crystal  case  functional  remark  quadrupole coupling C_Q of ²H [MHz]  field-gradient asymmetry η
non-crystalline Ga-Zn oxide of metal composition Ga:Zn = 5:1  H atom (of a hydroxyl; nearest O at 0.970 and 1.90 Å; its O has Ga at 1.92 Å (which has 5 O), Ga at 2.17 Å (5 O)) at interstitial H (charge -1; as a hydroxyl; nearest metals Ga at 2.3 Å, Ga at 2.3 Å, Zn at 3.0 Å, Ga at 3.0 Å and Ga at 3.1 Å)  r²SCAN  such values missed their lab check, which had only other elements; a learned potential made the glass; the structure isn't a minimum in HSE06; metals trap two of the electrons  0.276  0.10
non-crystalline In-Ga oxide of metal composition In:Ga = 2:1  H atom (of a hydroxyl; nearest O at 0.982 and 1.81 Å; its O has In at 2.24 Å (which has 5 O), In at 2.29 Å (6 O), In at 2.37 Å (6 O)) at interstitial H (charge -1; as a hydroxyl; nearest metals In at 2.4 Å, In at 2.5 Å, In at 2.5 Å, In at 2.9 Å and Ga at 3.2 Å)  r²SCAN  such values missed their lab check, which had only other elements; a learned potential made the glass; it may ionize in a larger cell; metals trap two of the electrons, and in HSE06 such forms are almost never as stable as charge +1; includes a lasting rearrangement of the glass  0.244  0.05
a-In–Ga–Zn–O with cation ratio In:Ga:Zn = 2:1:3  H atom (of a hydroxyl; nearest O at 0.987 and 1.83 Å; its O has Zn at 1.99 Å (which has 4 O), Zn at 2.13 Å (4 O), Zn at 2.16 Å (5 O)) at interstitial H (charge +1; as a hydroxyl; nearest metals Zn at 2.3 Å, Zn at 2.5 Å, Zn at 2.5 Å, Zn at 2.6 Å and Ga at 2.8 Å)  HSE06 on r2SCAN geometries  such values missed their lab check, which had only other elements; a learned potential made the glass  0.233  0.01
a-In–Ga–Zn–O with cation ratio In:Ga:Zn = 1:3:6  H atom (of a hydroxyl; nearest O at 0.976 and 1.94 Å; its O has Ga at 1.96 Å (which has 5 O), Zn at 2.00 Å (4 O)) at interstitial H (charge +1; as a hydroxyl; nearest metals Ga at 2.4 Å, Zn at 2.6 Å, Zn at 2.6 Å, Ga at 2.8 Å and Zn at 3.1 Å)  LAK on r2SCAN geometries  such values missed their lab check, which had only other elements; a learned potential made the glass  0.264  0.03
amorphous In-Ga-Zn oxide (In:Ga:Zn = 5:1:3)  H atom (of a hydroxyl; nearest O at 1.042 and 1.46 Å; its O has In at 2.12 Å (which has 5 O), In at 2.25 Å (6 O), In at 2.44 Å (6 O)) at interstitial H (charge +1; as a hydroxyl; nearest metals In at 2.6 Å, In at 2.6 Å, In at 2.7 Å, In at 2.7 Å and In at 2.8 Å)  LAK on r2SCAN geometries  such values missed their lab check, which had only other elements; a learned potential made the glass  0.106  0.12
a-In–Ga–Zn–O with cation ratio In:Ga:Zn = 3:2:1  H atom (of a hydroxyl; nearest O at 0.993 and 1.73 Å; its O has Zn at 2.04 Å (which has 5 O), Zn at 2.15 Å (3 O), In at 2.51 Å (6 O)) at interstitial H (charge -1; as a hydroxyl; nearest metals Zn at 2.2 Å, Zn at 2.4 Å, Zn at 2.5 Å, In at 3.0 Å and In at 3.1 Å)  HSE06 on r2SCAN geometries  such values missed their lab check, which had only other elements; a learned potential made the glass; the structure isn't a minimum in HSE06; it may ionize in a larger cell; metals trap two of the electrons, and in HSE06 such forms are almost never as stable as charge +1  0.217  0.08
amorphous-phase Ga2O3  H atom (of a hydroxyl; nearest O at 0.976 and 2.21 Å; its O has Ga at 1.88 Å (which has 4 O), Ga at 1.92 Å (4 O)) at an O vacancy holding two H (charge +2; as one H on metal and a hydroxyl; the missing O was bonded to 3 Ga; nearest metals Ga at 1.8 Å, Ga at 1.9 Å, Ga at 2.3 Å, Ga at 3.0 Å and Ga at 3.7 Å)  r²SCAN  such values missed their lab check, which had only other elements; a learned potential made the glass  0.263  0.09
non-crystalline Ga-Zn oxide of metal composition Ga:Zn = 2:1  H atom (of a hydroxyl; nearest O at 0.988 and 1.63 Å; its O has Zn at 1.85 Å (which has 4 O), Zn at 1.95 Å (3 O)) at interstitial H (charge -1; as a hydroxyl; nearest metals Zn at 2.3 Å, Ga at 2.4 Å, Ga at 2.5 Å, Zn at 2.6 Å and Ga at 3.3 Å)  r²SCAN  such values missed their lab check, which had only other elements; a learned potential made the glass; it may ionize in a larger cell; metals trap two of the electrons  0.214  0.06
non-crystalline In-Ga oxide of metal composition In:Ga = 1:1  H atom (neighbours In at 1.77 Å (which has 5 O), In at 2.15 Å (6 O); nearest O at 2.54 and 2.58 Å) at interstitial H (charge -1; as H on metal; nearest metals In at 1.8 Å, In at 2.1 Å, Ga at 2.7 Å, In at 3.2 Å and Ga at 3.4 Å)  r²SCAN  such values missed their lab check, which had only other elements; a learned potential made the glass; usually not the lowest form at this charge; includes a lasting rearrangement of the glass  0.056  0.28
non-crystalline In-Ga oxide of metal composition In:Ga = 1:2  H atom (neighbours Ga at 1.55 Å (which has 3 O); nearest O at 2.48 and 2.69 Å) at an O vacancy holding two H (charge 0; as two H on metals; the missing O was bonded to 3 Ga; nearest metals Ga at 1.9 Å, Ga at 2.3 Å, Ga at 2.7 Å, Ga at 3.0 Å and Ga at 3.3 Å)  LAK on r2SCAN geometries  such values missed their lab check, which had only other elements; a learned potential made the glass; includes a lasting rearrangement of the glass  0.083  0.05
amorphous In-Zn oxide (In:Zn = 1:5)  H atom (neighbours Zn at 1.63 Å (which has 3 O), Zn at 1.64 Å (3 O); nearest O at 2.41 and 2.53 Å) at interstitial H (charge -1; as H on metal; nearest metals Zn at 1.6 Å, Zn at 1.6 Å, Zn at 2.6 Å, Zn at 2.7 Å and Zn at 2.9 Å)  LAK on r2SCAN geometries  such values missed their lab check, which had only other elements; a learned potential made the glass; the structure isn't a minimum in HSE06; usually not the lowest form at this charge; includes a lasting rearrangement of the glass  0.062  0.63
non-crystalline Ga-Zn oxide of metal composition Ga:Zn = 1:5  H atom (of a hydroxyl; nearest O at 1.012 and 1.61 Å; its O has Ga at 1.90 Å (which has 4 O), Zn at 2.08 Å (4 O), Zn at 2.26 Å (5 O)) at interstitial H (charge +1; as a hydroxyl; nearest metals Ga at 2.4 Å, Zn at 2.4 Å, Zn at 2.5 Å, Ga at 2.6 Å and Zn at 2.7 Å)  HSE06 on r2SCAN geometries  such values missed their lab check, which had only other elements; a learned potential made the glass  0.165  0.07